Calculated properties

Q: What does harmonic transition-state theory on rev-vdW-DF2 give for dissociation of adsorbed SiClOH into SiOH* and Cl* on Si-terminated Mo5Si3(110) (remark: this method missed its lab check on barriers)?
A: The log10 of the forward rate constant in s⁻¹ at 200 °C is 4.7, the log10 of the forward rate constant in s⁻¹ at 300 °C is 6.1, the log10 of the forward rate constant in s⁻¹ at 400 °C is 7.1 and the log10 of the backward rate constant in site⁻¹ s⁻¹ at 300 °C and unit coverages is 3.6.

Q: What does r2SCAN give for a vanadium-on-nickel substitution in cubic NiAl [Pm-3m, no. 221] (remark: not checked against measurements)?
A: The defect formation energy relative to the lowest-energy V site at the Ni-rich limit where a native defect becomes spontaneous is 1.43 eV, the defect formation energy relative to the lowest-energy V site at the Al-rich limit where a native defect becomes spontaneous is 0.00 eV and the formation energy relative to the most stable V site, at the midpoint of the chemical potential range is 0.40 eV.

Q: What does harmonic transition-state theory on rev-vdW-DF2 give for the reaction SiClF2* → SiClF* + F* on Ni-terminated δ-Ni2Si(100) (axes b < a < c) (remark: this method missed its lab check on barriers)?
A: The log10 of the forward rate constant in s⁻¹ at 200 °C is 2.1, the log10 of the forward rate constant in s⁻¹ at 300 °C is 3.9, the log10 of the forward rate constant in s⁻¹ at 400 °C is 5.2 and the log10 of the backward rate constant in site⁻¹ s⁻¹ at 300 °C and unit coverages is 9.8.

Q: What does r2SCAN give for vacancy-assisted gold migration in cubic TiC [Fm-3m, no. 225] (on C's site, paired with a vacancy of C)?
A: The μ(Au) in the lowest-energy state is 0.0 μB, the relaxation volume Ω_rel of the lowest-energy state is 18.3 Å³, the shortest Au–Ti interatomic distance in the most stable configuration is 2.43 Å and the shortest Au–C interatomic distance in the most stable configuration is 3.05 Å.

Task: estimate the scalar-relativistic PBE0 result for an isolated pair of neutral Ar and As atoms (lowest electronic state found, relative to the separate atoms) (remark: not checked against measurements).
Answer: two-body interaction energy at 1.8 Å separation 5.186 eV, two-body interaction energy at 2 Å separation 3.019 eV, two-body interaction energy at 2.2 Å separation 2.109 eV, two-body interaction energy at 2.4 Å separation 1.362 eV, two-body interaction energy at 2.6 Å separation 0.747 eV and two-body interaction energy at 2.8 Å separation 0.402 eV

Q: What does ωB97M-V/SMD//B3LYP-D4 give for the aqueous reaction of H2SO4 with B(OH)2-OSi(OH)3 (a model cluster for borosilicate glass) that breaks the B–O bond (3 further explicit waters, etchant at 1 mol/L, its parts already together, associative path) (remark: this method missed its lab check; the change with temperature is unreliable)?
A: The effective activation Gibbs energy at 80 °C (maximum rise above the lowest preceding minimum, reactants included) is 72.3 kJ/mol, the log10 of the Eyring rate constant per bond (s⁻¹) at 80 °C and 1 M preassociated etchant is 2.2, the effective activation Gibbs energy at 160 °C (maximum rise above the lowest preceding minimum, reactants included) is 90.5 kJ/mol and the log10 of the Eyring rate constant per bond (s⁻¹) at 160 °C and 1 M preassociated etchant is 2.0.

Q: What does ωB97M-V//ωB97X-D3(BJ) give for the gas-phase reaction WF6 + cyclo[OSiH2OSiH2OSiH2] → W(OSiH2OSiH2OSiH2F)F5 (second reactant: a molecular model of a siloxane ring of three Si; surface modeled: silica) (remark: not checked against measurements)?
A: The 298 K reaction enthalpy is -68.5 kJ/mol, the Gibbs free energy of reaction at 100 °C and 1 bar is -20.3 kJ/mol, the Gibbs free energy of reaction at 200 °C and 1 bar is -6.1 kJ/mol, the Gibbs free energy of reaction at 300 °C and 1 bar is 8.2 kJ/mol and the Gibbs free energy of reaction at 400 °C and 1 bar is 22.4 kJ/mol.

Q: What does rev-vdW-DF2 on r2SCAN+rVV10 geometries give for single Ag atom on suspended single-layer 1T-ZrS2 with one V_S in the top face (remark: not checked against measurements)?
A: The activation energy for passing through the sheet from above, starting from the landing site is 2.75 eV and the penetration barrier from below, relative to the landing site is 1.41 eV.

Q: What does harmonic transition-state theory on rev-vdW-DF2 give for the reaction Si(CH3)3(N(C(CH3)(NCH3))(CH3))* → Me-amd* + Si(CH3)3* on Ru(0001) (Me-amd: N,N'-dimethylacetamidinate) (remark: this method missed its lab check on barriers)?
A: The log10 of the forward rate constant in s⁻¹ at 200 °C is 4.9, the log10 of the forward rate constant in s⁻¹ at 300 °C is 6.2, the log10 of the forward rate constant in s⁻¹ at 400 °C is 7.2, the log10 of the backward rate constant in site⁻¹ s⁻¹ at 300 °C and unit coverages is -3.4 and the log10 of the reactive uptake coefficient per gas-surface collision at T = 300 °C is 0.0.

Task: estimate the ωB97M-V//PBE0-D3(BJ) result for the gas-phase reaction Sn(iPr)(NMe2)3 + HF → Sn(iPr)F(NMe2)2 + HNMe2 (remark: not checked against measurements).
Answer: ΔH_298K for the reaction -70.8 kJ/mol, reaction free energy at 298 K and 1 bar -84 kJ/mol, reaction free energy at 500 K and 1 bar -94 kJ/mol and reaction free energy at 700 K and 1 bar -102 kJ/mol

Q: What does r2SCAN give for an H atom (neighbours Zn at 1.63 Å (which has 3 O), Zn at 1.74 Å (3 O), In at 2.30 Å (4 O); nearest O at 2.49 and 2.76 Å) at interstitial H (charge -1; as H on metal; nearest metals Zn at 1.6 Å, Zn at 1.7 Å, In at 2.3 Å, Ga at 3.3 Å and Zn at 3.5 Å) in InGaZnO4 (amorphous, low density, 5.53 g/cm³) (remark: such values missed their lab check, which had only other elements; a learned potential made the glass; usually not the lowest form at this charge)?
A: The ²H C_Q is 0.069 MHz and the quadrupolar asymmetry parameter ηQ is 0.46.

Task: estimate the transition-state theory on rev-vdW-DF2//r2SCAN+rVV10 result for MoF6 adsorbed on a full inhibitor layer of bis(dimethylamino)dimethylsilane (bound by SiMe2(NMe2)2 + H* → SiC4H12N* + C2H7N; 1.8 per nm²), less one molecule per cell, on amorphous Al2O3 with 7.2 OH per nm² (1.11 nm² cell, gas at 10 Pa) (remark: not checked against measurements; one patch of a glass that a learned potential made; the slab has a lower form; with estimated vibrations).
Answer: lg θeq for molecular adsorption at 400 °C, with no reactions considered -7.9

Task: estimate the r2SCAN result for an O atom (bonded to 1 In, 1 Ga and 1 Zn; 3.62 Å from the defect) at interstitial H (charge +1; as a hydroxyl; nearest metals Zn at 2.5 Å, In at 2.5 Å, Ga at 2.5 Å, Zn at 2.6 Å and In at 2.7 Å) in amorphous In-Ga-Zn oxide (In:Ga:Zn = 1:3:2) (remark: not checked against measurements; a learned potential made the glass; without the cell's charged background, about 0.2 eV higher per unit of positive charge; with the core hole its sign may differ).
Answer: initial-state O 1s core-level shift (CLS) from the mean O binding energy in the defect-free film -0.04 eV and initial-state O 1s core-level shift (CLS) from the same atom's binding energy in the pristine structure 0.08 eV

Task: estimate the HSE06 on r2SCAN+rVV10 geometries result for wurtzite-type AlN with magnesium substituted on 16.7% and hafnium on 16.7% of the cation sites (stress-free, one quasi-random Al32Mg8Hf8N48 cell, lowest unconstrained path found for polarization reversal in 48 formula units).
Answer: computed energy gap (at the transition state) 3.25 eV

Task: estimate the scalar-relativistic MP2 result for an isolated pair of neutral N and Se atoms (lowest electronic state found, relative to the separate atoms) (remark: not checked against measurements; less sure, as one determinant describes the pair poorly).
Answer: two-body interaction energy at 0.6 Å separation 287.2 eV

Task: estimate the scalar-relativistic CCSD(T) result for the Ge–Nb pair (neutral atoms, isolated) (lowest electronic state found, relative to the separate atoms) (remark: not checked against measurements).
Answer: two-body interaction energy at 1.5 Å separation 15.81 eV, two-body interaction energy at 1.6 Å separation 9.282 eV, two-body interaction energy at 1.8 Å separation 1.758 eV, two-body interaction energy at 2 Å separation -1.307 eV and two-body interaction energy at 2.2 Å separation -2.235 eV